Relaxed structures from a DFT study of the reaction O-W(NtBu)2(NMe2)* + NH3 → O-W(NtBu)2(NH2)* + HNMe2 (co-reactant's ligand exchange; following O-H* + W(NtBu)2(NMe2)2 → O-W(NtBu)2(NMe2)* + HNMe2; the grafted W is bonded to one O of the surface) on α-cristobalite SiO2(101) with 4.9 single silanols per nm²

They can include metastable forms, forms that only their symmetry keeps from distorting, and reference structures, such as a clean host or a free molecule. Many lattices were held, and may come from another functional. Learned potentials proposed many of the starting structures, and made any amorphous part.

A slab (10 C, 42 H, 4 N, 64 O, 32 Si and 1 W atoms), relaxed in r2SCAN+rVV10 with the first 40 atoms held:
153
Lattice="12.8567 0 0 -2.0524 12.6918 0 0 0 27.5" pbc="T T F"
H 7.08 2.814 6
H 3.353 5.987 6
H -0.375 9.16 6
H 8.755 12.333 6
H 1.73 0.184 6.474
H 10.859 3.357 6.474
H 7.132 6.53 6.474
H 3.405 9.703 6.474
O 5.86 1.102 7.332
O 2.133 4.275 7.332
O 11.262 7.448 7.332
O 7.535 10.621 7.332
Si 6.589 2.542 7.355
Si 2.862 5.715 7.355
Si -0.866 8.888 7.355
Si 8.264 12.061 7.355
Si 2.254 0.295 7.843
O 9.267 0.518 7.773
Si 11.383 3.467 7.843
O 5.539 3.691 7.773
Si 7.656 6.64 7.843
O 1.812 6.864 7.773
Si 3.929 9.813 7.843
O 10.941 10.037 7.773
O 0 2.816 7.898
O 9.129 5.989 7.898
O 5.402 9.162 7.898
O 1.675 12.335 7.898
Si 5.232 0.017 8.345
O 2.383 1.84 8.29
Si 1.505 3.19 8.345
O 11.512 5.013 8.29
Si 10.634 6.363 8.345
O 7.785 8.186 8.29
Si 6.907 9.536 8.345
O 4.058 11.358 8.29
O 7.806 2.577 8.414
O 4.078 5.75 8.414
O 0.351 8.923 8.414
O 9.481 12.096 8.414
Si 10.779 11.24 8.837
Si 9.108 1.717 8.857
O 10.408 2.677 8.865
Si 5.378 4.893 8.854
O 6.682 5.847 8.866
Si 1.65 8.067 8.852
O 2.955 9.019 8.866
O -0.775 12.194 8.869
O 5.242 0.657 9.824
O 1.534 3.827 9.828
O 10.638 6.994 9.832
O 6.941 10.177 9.824
O 10.56 10.634 10.316
O 8.953 1.126 10.355
O 5.181 4.327 10.354
O 1.445 7.502 10.351
O 5.506 8.509 11.249
Si 4.61 0.404 11.287
O 0.105 2.152 11.254
Si 0.883 3.574 11.276
O 9.241 5.324 11.3
Si 10.005 6.751 11.296
Si 6.299 9.923 11.278
O 1.793 11.669 11.274
O 3.586 1.605 11.64
O -0.14 4.772 11.628
O 5.276 11.117 11.635
O 8.985 7.949 11.658
Si -1.747 10.828 11.816
Si 9.432 1.328 11.892
Si 5.682 4.518 11.884
Si 1.962 7.693 11.874
O -0.285 10.183 12.013
O 7.148 3.881 12.089
O 3.433 7.056 12.054
O 10.912 0.723 12.155
O -1.609 12.392 12.209
O 9.535 2.893 12.266
O 5.805 6.077 12.291
O 2.092 9.247 12.298
O 5.804 0.45 12.374
Si 12.467 1.08 12.365
O 2.034 3.579 12.41
Si 8.684 4.261 12.398
O 11.196 6.787 12.392
Si 4.97 7.454 12.362
O 7.469 9.935 12.393
Si 1.238 10.623 12.39
O 8.397 0.528 12.842
Si 3.369 2.735 12.782
O 4.637 3.739 12.843
Si -0.352 5.916 12.758
O 0.93 6.898 12.838
Si 8.798 9.101 12.789
O 10.086 10.087 12.826
Si 5.045 12.252 12.768
O 5.23 8.07 13.847
O 1.344 11.295 13.829
O -0.103 1.665 13.866
O 8.805 4.882 13.892
H 4.993 8.993 14.009
H 0.835 1.802 14.082
O 3.024 2.075 14.221
H 9.692 5.081 14.216
O -0.687 5.236 14.2
O 4.762 11.503 14.181
O 8.679 8.501 14.287
H -0.291 4.38 14.392
H 7.886 7.988 14.48
H -0.974 10.281 14.599
H -1.324 11.865 14.573
H 3.663 1.454 14.676
H 4.006 11.868 14.688
H 2.725 8.345 14.806
H 5.78 2.546 14.869
H 7.068 1.33 14.969
N -0.92 11.131 15.155
C 6.394 1.957 15.555
H 1.324 7.708 15.679
N 4.588 0.287 15.754
C 2.386 7.952 15.766
W 1.297 11.649 15.773
H -1.547 11.009 15.946
H 2.943 7.035 15.978
H 7.012 2.653 16.13
H 4.489 9.775 16.104
H 2.017 1.527 16.393
C 5.527 1.121 16.503
N 1.883 10.177 16.492
H 0.502 0.706 16.835
H 4.087 2.725 16.794
H 4.962 12.248 16.77
C 2.613 8.992 16.869
C 4.103 9.309 17.013
C 1.548 0.885 17.143
H 4.662 8.388 17.197
N 0.239 12.342 17.316
C 6.421 0.243 17.38
C 4.716 2.067 17.4
H 4.271 9.996 17.844
H 7.108 0.864 17.962
H 5.393 2.689 17.992
H 1.51 1.449 18.087
H 4.08 1.494 18.077
H 0.989 8.257 18.111
H -1.388 11.19 18.084
H 3.755 12.349 18.071
C 2.056 8.479 18.2
C -0.362 11.518 18.34
H 2.576 7.562 18.489
H 0.242 10.631 18.52
H 2.197 9.221 18.99
H -0.452 12.085 19.277

A slab (10 C, 42 H, 4 N, 64 O, 32 Si and 1 W atoms), relaxed in r2SCAN+rVV10 with the first 40 atoms held:
153
Lattice="12.8567 0 0 -2.0524 12.6918 0 0 0 27.5" pbc="T T F"
H 7.08 2.814 6
H 3.353 5.987 6
H -0.375 9.16 6
H 8.755 12.333 6
H 1.73 0.184 6.474
H 10.859 3.357 6.474
H 7.132 6.53 6.474
H 3.405 9.703 6.474
O 5.86 1.102 7.332
O 2.133 4.275 7.332
O 11.262 7.448 7.332
O 7.535 10.621 7.332
Si 6.589 2.542 7.355
Si 2.862 5.715 7.355
Si -0.866 8.888 7.355
Si 8.264 12.061 7.355
Si 2.254 0.294 7.843
O 9.266 0.518 7.774
Si 11.383 3.467 7.843
O 5.539 3.691 7.774
Si 7.656 6.64 7.843
O 1.812 6.864 7.774
Si 3.929 9.813 7.843
O 10.942 10.037 7.774
O 0 2.816 7.898
O 9.129 5.989 7.898
O 5.402 9.162 7.898
O 1.675 12.335 7.898
Si 5.232 0.017 8.345
O 2.383 1.84 8.29
Si 1.505 3.19 8.345
O 11.512 5.013 8.29
Si 10.634 6.363 8.345
O 7.785 8.186 8.29
Si 6.907 9.536 8.345
O 4.058 11.358 8.29
O 7.806 2.577 8.414
O 4.078 5.75 8.414
O 0.351 8.923 8.414
O 9.48 12.096 8.414
Si 10.774 11.236 8.845
Si 9.108 1.719 8.853
O 10.409 2.676 8.866
Si 5.381 4.892 8.856
O 6.681 5.85 8.866
Si 1.651 8.065 8.853
O 2.955 9.02 8.867
O -0.775 12.189 8.869
O 5.249 0.667 9.829
O 1.5 3.828 9.827
O 10.667 7.018 9.814
O 6.943 10.174 9.825
O 10.521 10.63 10.319
O 8.934 1.137 10.35
O 5.214 4.322 10.362
O 1.463 7.492 10.354
O 9.248 5.317 11.221
O 5.51 8.488 11.234
O 1.76 11.663 11.177
Si 4.609 0.383 11.285
O 0.111 2.16 11.308
Si 0.868 3.594 11.293
Si 10.009 6.747 11.254
Si 6.288 9.911 11.27
O 8.961 7.931 11.591
O 5.26 11.104 11.613
O 3.594 1.574 11.698
O -0.144 4.796 11.658
Si 11.063 10.813 11.829
Si 9.425 1.339 11.883
Si 5.706 4.523 11.895
Si 1.945 7.698 11.887
O -0.323 10.16 11.956
O 10.891 0.707 12.128
O 3.42 7.085 12.124
O 7.184 3.93 12.15
O -1.64 12.374 12.203
O 9.555 2.903 12.26
O 5.799 6.087 12.291
O 2.071 9.265 12.271
Si 1.191 10.619 12.279
O 5.773 0.354 12.406
Si 12.443 1.062 12.386
O 2.076 3.63 12.367
Si 8.74 4.289 12.375
O 11.166 6.798 12.374
Si 4.964 7.464 12.37
O 7.45 9.925 12.397
Si 8.764 9.051 12.744
O 8.36 0.575 12.828
Si 3.371 2.756 12.784
O 4.671 3.722 12.848
Si -0.383 5.937 12.798
O 10.047 10.038 12.829
Si 5.07 12.227 12.769
O 0.907 6.923 12.853
O 1.3 11.362 13.7
O 8.997 4.984 13.831
O 5.146 8.167 13.835
O -0.189 1.621 13.897
H 0.739 1.746 14.144
H 9.919 4.96 14.139
O -0.76 5.313 14.231
H 6.058 8.232 14.154
O 8.447 8.326 14.171
H 4.667 10.606 14.246
O 4.947 11.529 14.229
O 2.957 2.194 14.252
H 8.75 7.413 14.265
H 3.506 1.556 14.788
H -0.053 4.841 14.785
H 6.678 1.276 15.111
H 5.554 2.651 15.138
H 2.894 7.932 15.17
H 1.782 3.572 15.295
W 1.368 11.598 15.587
H 10.616 10.834 15.681
C 6.137 1.966 15.76
N 1.121 4.192 15.764
H -0.832 9.771 15.779
H 1.289 7.664 15.883
N 4.24 0.445 15.986
C 2.35 7.803 16.109
H 1.656 4.956 16.165
C -1.32 10.632 16.243
N -0.451 11.803 16.217
H 0.046 0.523 16.257
H 6.87 2.557 16.317
N 2.078 10.187 16.348
H 4.621 9.317 16.41
H 0.71 3.673 16.533
H 2.735 6.903 16.602
C 5.241 1.191 16.731
C 0.968 0.281 16.8
H 1.645 1.135 16.752
H 4.562 12.229 16.914
H 3.86 2.84 17.04
C 2.564 9.015 17.024
C 4.056 9.17 17.334
H -1.591 10.365 17.274
C 6.09 0.237 17.568
C 4.486 2.171 17.638
H 4.434 8.271 17.829
H 0.708 0.095 17.853
H 4.227 10.028 17.987
H 0.705 8.732 18.107
H 6.828 0.796 18.151
H 5.194 2.78 18.208
H 3.847 1.628 18.34
C 1.77 8.843 18.325
H 3.406 12.358 18.255
H 2.112 7.955 18.866
H 1.903 9.716 18.968

A slab (8 C, 35 H, 3 N, 64 O, 32 Si and 1 W atoms), relaxed in r2SCAN+rVV10 with the first 40 atoms held:
143
Lattice="12.8567 0 0 -2.0524 12.6918 0 0 0 27.5" pbc="T T F"
H 7.08 2.814 6
H 3.353 5.987 6
H -0.375 9.16 6
H 8.755 12.333 6
H 1.73 0.184 6.474
H 10.859 3.357 6.474
H 7.132 6.53 6.474
H 3.405 9.703 6.474
O 5.86 1.102 7.332
O 2.133 4.275 7.332
O 11.262 7.448 7.332
O 7.535 10.621 7.332
Si 6.589 2.542 7.355
Si 2.862 5.715 7.355
Si -0.866 8.888 7.355
Si 8.264 12.061 7.355
Si 2.254 0.295 7.843
O 9.267 0.518 7.773
Si 11.383 3.467 7.843
O 5.539 3.691 7.773
Si 7.656 6.64 7.843
O 1.812 6.864 7.773
Si 3.929 9.813 7.843
O 10.941 10.037 7.773
O 0 2.816 7.898
O 9.129 5.989 7.898
O 5.402 9.162 7.898
O 1.675 12.335 7.898
Si 5.232 0.017 8.345
O 2.383 1.84 8.29
Si 1.505 3.19 8.345
O 11.512 5.013 8.29
Si 10.634 6.363 8.345
O 7.785 8.186 8.29
Si 6.907 9.536 8.345
O 4.058 11.358 8.29
O 7.806 2.577 8.414
O 4.078 5.75 8.414
O 0.351 8.923 8.414
O 9.481 12.096 8.414
Si 10.775 11.237 8.85
Si 9.108 1.719 8.855
O 10.408 2.678 8.864
Si 5.378 4.892 8.855
O 6.681 5.847 8.865
Si 1.651 8.066 8.854
O 2.955 9.02 8.866
O -0.774 12.187 8.868
O 5.24 0.655 9.833
O 1.523 3.834 9.819
O 10.669 7.001 9.825
O 6.942 10.175 9.822
O 10.52 10.657 10.335
O 8.944 1.149 10.359
O 5.187 4.327 10.358
O 1.461 7.497 10.357
O 0.107 2.128 11.237
O 9.212 5.316 11.218
O 5.486 8.492 11.217
O 1.749 11.663 11.211
Si 4.596 0.386 11.292
Si 0.866 3.562 11.261
Si 9.993 6.736 11.258
Si 6.269 9.913 11.258
O -0.173 4.754 11.603
O 8.963 7.932 11.593
O 5.245 11.112 11.588
O 3.588 1.589 11.683
Si 9.41 1.353 11.9
Si 5.662 4.528 11.895
Si 1.925 7.697 11.897
Si 11.041 10.829 11.856
O -0.346 10.18 11.985
O 7.137 3.922 12.137
O 3.404 7.099 12.145
O 10.885 0.756 12.171
O 9.514 2.918 12.29
O 5.778 6.093 12.288
O 2.028 9.257 12.304
Si 1.17 10.627 12.318
O -1.67 12.386 12.262
O 5.765 0.365 12.409
Si 12.446 1.095 12.386
O 2.032 3.604 12.373
Si 8.684 4.298 12.372
O 11.145 6.75 12.396
Si 4.952 7.477 12.369
O 7.428 9.924 12.387
Si -0.389 5.884 12.744
Si 8.739 9.051 12.745
O 8.349 0.564 12.826
Si 3.342 2.748 12.797
O 4.622 3.742 12.85
O 0.88 6.882 12.83
O 10.018 10.039 12.837
Si 5.053 12.22 12.76
O 1.283 11.367 13.739
O -0.132 1.776 13.844
O 8.907 5.017 13.824
O 5.167 8.2 13.82
H 0.802 1.792 14.114
H 6.081 8.218 14.143
O 2.932 2.151 14.242
H 9.813 4.973 14.163
O -0.729 5.169 14.171
H 8.678 7.394 14.247
O 8.393 8.313 14.158
H 4.796 10.527 14.185
O 4.912 11.486 14.2
H -0.36 4.289 14.316
H 3.526 1.567 14.793
H 6.772 1.338 15.013
H 5.62 2.688 15.074
H 2.849 8.059 15.087
W 1.39 11.659 15.616
C 6.23 2.012 15.679
H 1.254 7.768 15.811
N 4.354 0.471 15.936
C 2.32 7.879 16.025
H 6.964 2.613 16.223
H 4.586 9.423 16.326
N -0.384 11.963 16.344
N 2.025 10.236 16.399
H 1.288 0.187 16.538
H 2.69 6.942 16.453
C 5.37 1.215 16.665
H -0.97 11.237 16.732
H 4.696 12.248 16.786
H 4.002 2.862 17.04
C 2.558 9.04 16.997
C 4.058 9.206 17.257
C 6.248 0.253 17.462
C 4.636 2.176 17.609
H 4.466 8.281 17.676
H 7.006 0.808 18.023
H 4.243 10.02 17.96
H 0.744 8.689 18.134
H 5.357 2.765 18.183
H 3.587 12.373 18.168
H 4.007 1.617 18.306
C 1.817 8.797 18.315
H 2.182 7.882 18.789
H 1.971 9.633 19.001

A slab (8 C, 35 H, 3 N, 64 O, 32 Si and 1 W atoms), relaxed in r2SCAN+rVV10 with the first 40 atoms held:
143
Lattice="12.8567 0 0 -2.0524 12.6918 0 0 0 27.5" pbc="T T F"
H 7.08 2.814 6
H 3.353 5.987 6
H -0.375 9.16 6
H 8.755 12.333 6
H 1.73 0.184 6.474
H 10.859 3.357 6.474
H 7.132 6.53 6.474
H 3.405 9.703 6.474
O 5.86 1.102 7.332
O 2.133 4.275 7.332
O 11.262 7.448 7.332
O 7.535 10.621 7.332
Si 6.589 2.542 7.355
Si 2.862 5.715 7.355
Si -0.866 8.888 7.355
Si 8.264 12.061 7.355
Si 2.254 0.295 7.843
O 9.267 0.518 7.773
Si 11.383 3.467 7.843
O 5.539 3.691 7.773
Si 7.656 6.64 7.843
O 1.812 6.864 7.773
Si 3.929 9.813 7.843
O 10.941 10.037 7.773
O 0 2.816 7.898
O 9.129 5.989 7.898
O 5.402 9.162 7.898
O 1.675 12.335 7.898
Si 5.232 0.017 8.345
O 2.383 1.84 8.29
Si 1.505 3.19 8.345
O 11.512 5.013 8.29
Si 10.634 6.363 8.345
O 7.785 8.186 8.29
Si 6.907 9.536 8.345
O 4.058 11.358 8.29
O 7.806 2.577 8.414
O 4.078 5.75 8.414
O 0.351 8.923 8.414
O 9.481 12.096 8.414
Si 10.774 11.237 8.848
Si 9.109 1.719 8.856
O 10.408 2.679 8.864
Si 5.377 4.891 8.856
O 6.681 5.846 8.866
Si 1.651 8.065 8.853
O 2.954 9.02 8.867
O -0.774 12.187 8.868
O 5.244 0.658 9.833
O 1.52 3.843 9.814
O 10.673 7.004 9.824
O 6.938 10.172 9.824
O 10.512 10.656 10.332
O 8.955 1.149 10.361
O 5.183 4.324 10.36
O 1.46 7.488 10.352
O 0.124 2.129 11.239
O 9.22 5.316 11.213
O 5.5 8.484 11.228
O 1.764 11.654 11.198
Si 4.606 0.38 11.293
Si 0.874 3.567 11.259
Si 9.999 6.736 11.257
Si 6.277 9.908 11.266
O -0.168 4.751 11.613
O 8.969 7.93 11.595
O 5.254 11.105 11.608
O 3.589 1.573 11.693
Si 11.047 10.826 11.847
Si 9.422 1.355 11.902
Si 5.666 4.517 11.896
Si 1.933 7.689 11.888
O -0.34 10.172 11.955
O 7.146 3.915 12.12
O 3.41 7.089 12.132
O 10.898 0.761 12.18
O 9.526 2.922 12.289
O 5.779 6.08 12.294
O 2.036 9.25 12.289
Si 1.175 10.617 12.296
O -1.659 12.382 12.251
O 5.775 0.36 12.41
Si 12.462 1.095 12.385
O 2.054 3.617 12.356
Si 8.689 4.297 12.365
O 11.152 6.751 12.395
Si 4.956 7.466 12.373
O 7.442 9.923 12.389
Si -0.384 5.887 12.749
Si 8.753 9.049 12.748
O 8.36 0.57 12.829
Si 3.346 2.741 12.796
O 0.888 6.884 12.831
O 10.033 10.038 12.838
Si 5.066 12.223 12.772
O 4.639 3.717 12.858
O 1.284 11.354 13.717
O -0.099 1.771 13.844
O 8.902 5.022 13.816
O 5.159 8.182 13.827
H 0.848 1.853 14.062
O 2.884 2.158 14.232
H 9.803 4.97 14.168
O -0.723 5.184 14.181
H 8.685 7.389 14.244
H 6.072 8.216 14.152
O 8.42 8.315 14.165
H 4.751 10.564 14.224
O 4.94 11.51 14.223
H -0.343 4.313 14.342
H 3.403 1.536 14.816
H 6.445 1.177 15.237
H 2.01 7.929 15.173
H 5.394 2.603 15.381
W 0.992 11.638 15.572
H 0.766 0.259 15.938
C 5.944 1.843 15.942
H 3.482 8.635 15.863
N -0.878 12.027 15.91
N 4.003 0.381 16.041
C 2.556 8.108 16.103
H -1.557 11.324 16.168
H -0.158 8 16.447
N 1.365 10.173 16.443
H 6.708 2.35 16.538
H 2.815 7.14 16.543
C 5.01 1.041 16.856
H 4.258 12.009 16.939
C 1.702 8.924 17.077
H 3.696 2.72 17.264
C 0.391 8.186 17.374
C 5.813 0 17.634
C 4.285 1.986 17.82
H 0.598 7.225 17.851
H -0.239 8.778 18.042
H 3.412 9.699 18.162
H 6.574 0.487 18.25
H 3.101 12.113 18.284
H 5.008 2.52 18.443
C 2.472 9.184 18.372
H 3.611 1.421 18.471
H 2.699 8.236 18.868
H 1.882 9.801 19.054

A slab (8 C, 35 H, 3 N, 64 O, 32 Si and 1 W atoms), relaxed in r2SCAN+rVV10 with the first 40 atoms held:
143
Lattice="12.8567 0 0 -2.0524 12.6918 0 0 0 27.5" pbc="T T F"
H 7.08 2.814 6
H 3.353 5.987 6
H -0.375 9.16 6
H 8.755 12.333 6
H 1.73 0.184 6.474
H 10.859 3.357 6.474
H 7.132 6.53 6.474
H 3.405 9.703 6.474
O 5.86 1.102 7.332
O 2.133 4.275 7.332
O 11.262 7.448 7.332
O 7.535 10.621 7.332
Si 6.589 2.542 7.355
Si 2.862 5.715 7.355
Si -0.866 8.888 7.355
Si 8.264 12.061 7.355
Si 2.254 0.295 7.843
O 9.267 0.518 7.773
Si 11.383 3.467 7.843
O 5.539 3.691 7.773
Si 7.656 6.64 7.843
O 1.812 6.864 7.773
Si 3.929 9.813 7.843
O 10.941 10.037 7.773
O 0 2.816 7.898
O 9.129 5.989 7.898
O 5.402 9.162 7.898
O 1.675 12.335 7.898
Si 5.232 0.017 8.345
O 2.383 1.84 8.29
Si 1.505 3.19 8.345
O 11.512 5.013 8.29
Si 10.634 6.363 8.345
O 7.785 8.186 8.29
Si 6.907 9.536 8.345
O 4.058 11.358 8.29
O 7.806 2.577 8.414
O 4.078 5.75 8.414
O 0.351 8.923 8.414
O 9.481 12.096 8.414
Si 10.775 11.238 8.848
Si 9.109 1.72 8.853
O 10.409 2.679 8.864
Si 5.378 4.89 8.852
O 6.68 5.848 8.866
Si 1.65 8.065 8.853
O 2.954 9.02 8.867
O -0.773 12.187 8.869
O 5.246 0.666 9.826
O 1.533 3.835 9.821
O 10.674 7.007 9.822
O 6.907 10.16 9.836
O 5.193 4.292 10.342
O 1.454 7.485 10.349
O 10.518 10.66 10.333
O 8.955 1.147 10.356
O 0.134 2.118 11.232
O 9.209 5.329 11.206
O 1.802 11.649 11.214
Si 4.606 0.394 11.282
Si 0.88 3.556 11.262
Si 9.999 6.742 11.256
O 5.492 8.52 11.321
Si 6.285 9.933 11.307
O -0.167 4.737 11.61
O 8.979 7.941 11.601
O 3.568 1.574 11.665
O 5.294 11.15 11.675
Si 11.068 10.824 11.844
Si 9.442 1.368 11.887
Si 5.685 4.504 11.871
Si 1.94 7.667 11.885
O -0.315 10.175 11.935
O 7.16 3.892 12.114
O 3.41 7.046 12.106
O 10.91 0.751 12.158
O 5.799 6.069 12.232
O 9.565 2.937 12.257
O 2.049 9.228 12.293
Si 1.2 10.599 12.294
O -1.637 12.379 12.258
O 5.776 0.429 12.396
Si 12.47 1.084 12.377
O 2.043 3.597 12.382
Si 8.7 4.295 12.353
O 11.154 6.74 12.391
Si 4.949 7.434 12.401
O 7.479 9.947 12.4
Si -0.383 5.874 12.744
O 8.38 0.615 12.837
Si 3.358 2.738 12.78
O 4.648 3.714 12.834
O 0.891 6.866 12.827
Si 8.778 9.057 12.76
O 10.068 10.035 12.843
Si 5.062 12.296 12.796
O 1.282 11.332 13.725
O -0.11 1.763 13.839
O 8.909 5.003 13.813
O 5.082 8.008 13.91
H 0.828 1.797 14.093
O 2.975 2.127 14.234
H 9.817 4.971 14.151
O -0.725 5.165 14.174
H 8.681 7.389 14.243
H 5.958 8.281 14.21
O 8.466 8.328 14.181
H -0.361 4.283 14.317
O 4.86 11.623 14.255
H 3.599 1.542 14.737
H 4.119 11.967 14.778
H 2.66 8.039 15.008
H 5.683 2.659 15.089
H 6.955 1.422 15.151
W 1.373 11.644 15.59
C 6.286 2.038 15.757
H 1.11 7.729 15.823
N 4.492 0.372 15.861
C 2.186 7.844 15.972
H 4.427 9.457 16.111
N -0.366 12.078 16.33
H 1.306 0.322 16.356
H 6.907 2.702 16.365
H 2.589 6.906 16.366
N 1.886 10.19 16.396
C 5.402 1.177 16.668
H -0.962 11.427 16.821
H 3.907 2.733 16.923
C 2.481 8.995 16.941
H 4.839 12.308 16.935
C 3.992 9.195 17.077
H 4.456 8.268 17.427
C 6.269 0.275 17.546
C 4.534 2.088 17.544
H 4.214 9.988 17.795
H 6.927 0.881 18.175
H 3.886 1.488 18.189
H 5.166 2.721 18.173
H 0.764 8.593 18.207
H 3.586 12.349 18.192
C 1.844 8.729 18.307
H 2.267 7.821 18.746
H 2.029 9.565 18.986

A slab (8 C, 35 H, 3 N, 64 O, 32 Si and 1 W atoms), relaxed in r2SCAN+rVV10 with the first 40 atoms held:
143
Lattice="12.8567 0 0 -2.0524 12.6918 0 0 0 27.5" pbc="T T F"
H 7.08 2.814 6
H 3.353 5.987 6
H -0.375 9.16 6
H 8.755 12.333 6
H 1.73 0.184 6.474
H 10.859 3.357 6.474
H 7.132 6.53 6.474
H 3.405 9.703 6.474
O 5.86 1.102 7.332
O 2.133 4.275 7.332
O 11.262 7.448 7.332
O 7.535 10.621 7.332
Si 6.589 2.542 7.355
Si 2.862 5.715 7.355
Si -0.866 8.888 7.355
Si 8.264 12.061 7.355
Si 2.254 0.294 7.843
O 9.266 0.518 7.774
Si 11.383 3.467 7.843
O 5.539 3.691 7.774
Si 7.656 6.64 7.843
O 1.812 6.864 7.774
Si 3.929 9.813 7.843
O 10.942 10.037 7.774
O 0 2.816 7.898
O 9.129 5.989 7.898
O 5.402 9.162 7.898
O 1.675 12.335 7.898
Si 5.232 0.017 8.345
O 2.383 1.84 8.29
Si 1.505 3.19 8.345
O 11.512 5.013 8.29
Si 10.634 6.363 8.345
O 7.785 8.186 8.29
Si 6.907 9.536 8.345
O 4.058 11.358 8.29
O 7.806 2.577 8.414
O 4.078 5.75 8.414
O 0.351 8.923 8.414
O 9.48 12.096 8.414
Si 10.774 11.237 8.848
Si 9.109 1.719 8.854
O 10.409 2.678 8.865
Si 5.379 4.892 8.851
O 6.68 5.849 8.866
Si 1.651 8.065 8.854
O 2.954 9.021 8.867
O -0.774 12.187 8.869
O 5.251 0.647 9.834
O 1.53 3.824 9.827
O 10.678 7.009 9.82
O 6.91 10.186 9.825
O 5.194 4.302 10.344
O 10.509 10.652 10.328
O 8.946 1.146 10.357
O 1.465 7.488 10.354
O 9.24 5.303 11.198
O 5.491 8.494 11.226
O 1.763 11.658 11.231
Si 4.604 0.385 11.291
O 0.131 2.111 11.251
Si 0.886 3.547 11.275
Si 10.009 6.728 11.254
Si 6.27 9.916 11.279
O -0.155 4.734 11.623
O 8.967 7.909 11.598
O 3.594 1.59 11.662
O 5.25 11.099 11.684
Si 11.053 10.805 11.842
Si 9.433 1.351 11.891
Si 5.691 4.511 11.872
Si 1.944 7.68 11.891
O -0.335 10.148 11.937
O 10.902 0.733 12.15
O 7.168 3.903 12.105
O 3.421 7.074 12.128
O 5.809 6.078 12.239
O 9.555 2.916 12.277
O 2.045 9.241 12.296
Si 1.171 10.6 12.308
O -1.651 12.358 12.26
O 5.768 0.381 12.413
Si 12.462 1.067 12.384
O 2.051 3.588 12.392
Si 8.711 4.287 12.352
O 11.163 6.743 12.388
Si 4.97 7.452 12.359
O 7.453 9.917 12.383
Si 8.755 9.034 12.745
O 8.367 0.588 12.833
Si 3.376 2.742 12.789
O 4.658 3.731 12.837
Si -0.374 5.879 12.75
O 0.9 6.87 12.83
O 10.042 10.012 12.828
Si 5.063 12.259 12.804
O 1.239 11.317 13.744
O 8.921 5.011 13.803
O 5.184 8.123 13.826
O -0.135 1.724 13.855
H 6.101 8.201 14.127
H 0.784 1.695 14.165
O 3.024 2.12 14.238
H 9.825 4.967 14.15
O -0.728 5.185 14.184
O 8.414 8.307 14.165
H 8.687 7.385 14.253
O 4.916 11.668 14.308
H -0.321 4.33 14.369
H 4.518 10.8 14.448
H 3.69 1.586 14.736
H 2.98 7.748 15.101
H 10.522 11.923 15.202
H 10.828 10.214 15.564
W 1.551 11.51 15.609
H 5.597 0.466 15.903
H 1.391 7.728 15.896
N 4.584 0.509 15.968
C 10.562 11.179 16.002
C 2.472 7.732 16.067
H 4.91 8.994 16.151
N 2.506 10.139 16.167
H 9.565 11.094 16.446
N 0.017 11.699 16.429
H 2.747 6.809 16.586
H 4.316 1.127 16.724
H 0.41 1.021 16.832
C 2.876 8.952 16.901
C 4.393 8.977 17.112
C -1.271 11.588 17.066
C 0.428 0.277 17.631
H 4.714 8.087 17.66
H 4.683 9.863 17.684
H -1.02 9.56 17.779
H 12.297 0.248 18.099
H 1.084 8.891 18.118
C -1.232 10.551 18.187
C 2.165 8.93 18.255
H 1.16 0.585 18.382
H 10.658 10.511 18.697
H 2.475 8.052 18.83
H 2.409 9.828 18.83
H -0.459 10.799 18.919
